crystal  space group  case  method  remark  result
ZnInGaO$_{4}$  R3m  interstitial Mn  DD-RSH-CAM  a lower state may be missing; the guest may have taken a host atom's site; this method missed its lab check on levels  zero-phonon energy for electron capture at a centre of charge +3 2.29 eV; Franck-Condon shift d$_{FC}$ for capture of an electron by a center of charge +3 1.63 eV
SiO$_{2}$(101) (α-cristobalite, 4.9 single Si-OH/nm²)  -  ordered monolayer of the aminosilane C6H17NSi (O-H* + R-SiMe2(NMe2) → O-SiMe2R* + HNMe2, R = ethyl), 2.45 × 10¹⁴ molecules/cm², 2 per cell  optB88-vdW on rev-vdW-DF2 geometries  this kind of calculation missed its lab check; such changes were mostly too negative  work function shift relative to the uncoated surface, from the vacuum potential step in the absence of band bending -0.82 eV